First-principles data

Calculations on ZrSi2O6 (P-31m, No. 162) with rigid-ion Morse (force field) yield a shear modulus (VRH average) of 144.9 GPa, an aggregate Young's modulus Y (VRH) of 371.4 GPa, a C11 of 509.8 GPa, a C12 of 198.8 GPa, a C13 of 174.8 GPa and a C33 of 439.5 GPa.
With PET-MAD-S 1.6 (machine-learned potential), we obtain for Sc3Zn4Si2 (P-62m) a shear modulus (VRH average) of 66.04 GPa, an aggregate Young's modulus Y (VRH) of 160.4 GPa, a C11 of 163.1 GPa, a C12 of 44.98 GPa, a C13 of 62.71 GPa and a C33 of 178.3 GPa.
Calculations on Hf3Pd3Cu2AuIn3 (Imm2) with PET-OMAD-S (machine-learned potential) yield a shear modulus (VRH average) of 36.38 GPa, an aggregate Young's modulus Y (VRH) of 100.4 GPa, a maximum zone-centre vibrational frequency of the computational cell of 173.8 cm-1, an energy of mixing ΔE_mix (reference states: HfPdCuIn and HfPdAuIn, both in space group F-43m) of 5.652 meV/atom, a polycrystalline Poisson's ratio ν (Hill average) of 0.380 and an aggregate compressional wave velocity V_P of 3.898 km s⁻¹.
With DFT (PBEsol), we obtain for Ba2Lu2O5 (Ima2, No. 46) a shear modulus (VRH average) of 46.66 GPa, an aggregate Young's modulus Y (VRH) of 120.7 GPa, a polycrystalline Poisson's ratio ν (Hill average) of 0.294, an aggregate compressional wave velocity V_P of 4.624 km s⁻¹, a speed of sound (shear waves, polycrystal) of 2.500 km s⁻¹ and a θ_D from the mean sound velocity of 320.5 K.
With SevenNet-0 (machine-learned potential), we obtain for Mn5Ru (Cmmm, No. 65) (remark: doubtful: it relaxed to a cell whose proportions differ from the given one's by over 8%) a shear modulus (VRH average) of 66.18 GPa, an aggregate Young's modulus Y (VRH) of 184.6 GPa, a polycrystalline Poisson's ratio ν (Hill average) of 0.394, an aggregate compressional wave velocity V_P of 6.392 km s⁻¹, a speed of sound (shear waves, polycrystal) of 2.670 km s⁻¹ and a θ_D from the mean sound velocity of 401.8 K.
Calculations on Ga6P4AsSb (P3m1) with GFN1-xTB (tight binding) yield a shear modulus (VRH average) of 21.14 GPa, an aggregate Young's modulus Y (VRH) of 57.12 GPa, a C11 of 103.0 GPa, a C12 of 53.51 GPa, a C13 of 32.02 GPa and a C33 of 134.4 GPa.
With DFT (PBEsol), we obtain for MgTiSe3 (R-3) a shear modulus (VRH average) of 27.34 GPa, an aggregate Young's modulus Y (VRH) of 71.87 GPa, a C11 of 103.1 GPa, a C12 of 44.29 GPa and a C13 of 46.57 GPa.
With PET-MAD-S 1.6 (machine-learned potential), we obtain for CsLaO2 (R-3m, No. 166) a shear modulus (VRH average) of 42.68 GPa, an aggregate Young's modulus Y (VRH) of 107.2 GPa, a C11 of 151.0 GPa, a C12 of 52.70 GPa, a C13 of 30.84 GPa and a C33 of 132.2 GPa.
With EAM (force field), we obtain for Ti3Mo (P4/nmm, No. 129) (remark: doubtful: the cell is unstable against strain in DFT) a shear modulus (VRH average) of 55.75 GPa, an aggregate Young's modulus Y (VRH) of 147.4 GPa, a C11 of 190.4 GPa, a C12 of 116.8 GPa, a C13 of 121.3 GPa and a C33 of 153.9 GPa.
With SevenNet-l3i5+D3(BJ) (machine-learned potential), we obtain for Sr2SF2 (I4/mmm, No. 139) a shear modulus (VRH average) of 21.18 GPa, an aggregate Young's modulus Y (VRH) of 56.70 GPa, a C11 of 118.2 GPa, a C12 of 24.03 GPa, a C13 of 29.76 GPa and a C33 of 123.0 GPa.
Calculations on CsCaP (P4/nmm, No. 129) with PET-OMat-S (machine-learned potential) yield a shear modulus (VRH average) of 11.44 GPa, an aggregate Young's modulus Y (VRH) of 29.07 GPa, a C11 of 45.23 GPa, a C12 of 10.09 GPa, a C13 of 12.93 GPa and a C33 of 29.89 GPa.
With MACE-MPA-0+D3(BJ) (machine-learned potential), we obtain for ordered KSi0.5Ge0.5H3 (Pm, No. 6) a shear modulus (VRH average) of 8.59 GPa, an aggregate Young's modulus Y (VRH) of 21.70 GPa, a polycrystalline Poisson's ratio ν (Hill average) of 0.263, an aggregate compressional wave velocity V_P of 3.742 km s⁻¹, a speed of sound (shear waves, polycrystal) of 2.121 km s⁻¹ and a θ_D from the mean sound velocity of 278.1 K.
With DFT (PBEsol), we obtain for Li3Au3H4F2 (Cm, No. 8) a shear modulus (VRH average) of 16.10 GPa, an aggregate Young's modulus Y (VRH) of 43.24 GPa, a maximum zone-centre vibrational frequency of the computational cell of 2152 cm-1, a polycrystalline Poisson's ratio ν (Hill average) of 0.343, an aggregate compressional wave velocity V_P of 2.867 km s⁻¹ and a speed of sound (shear waves, polycrystal) of 1.403 km s⁻¹.
With DFT (PBEsol), we obtain for InGa2SbAs2 (Imm2, No. 44) a shear modulus (VRH average) of 30.70 GPa, an aggregate Young's modulus Y (VRH) of 78.15 GPa, a polycrystalline Poisson's ratio ν (Hill average) of 0.273, a Vickers hardness predicted by an empirical model of 4.636 GPa, an aggregate compressional wave velocity V_P of 4.220 km s⁻¹ and a speed of sound (shear waves, polycrystal) of 2.359 km s⁻¹.
With DFT-LDA, we obtain for TiPtSi (P-62m, No. 189) a shear modulus (VRH average) of 103.6 GPa, an aggregate Young's modulus Y (VRH) of 267.9 GPa, a structural energy difference relative to the Pnma form of 46.66 meV/atom, a polycrystalline Poisson's ratio ν (Hill average) of 0.292, an aggregate compressional wave velocity V_P of 5.807 km s⁻¹ and a speed of sound (shear waves, polycrystal) of 3.146 km s⁻¹.
With MACE-MPA-0 (machine-learned potential), we obtain for Sc2MnNi2Sn (P-3m1, No. 164) a shear modulus (VRH average) of 35.07 GPa, an aggregate Young's modulus Y (VRH) of 91.81 GPa, a C11 of 113.7 GPa, a C12 of 63.59 GPa, a C13 of 47.29 GPa and a C33 of 185.9 GPa.